[GGA-PBEsol] TiSiC2 (space group P3m1), under biaxial strain of +1.6% in the (11-20) plane: E_strained − E_unstrained = 5.106 meV per atom, mean in-plane stress σ∥ (positive = tensile) = 4.910 GPa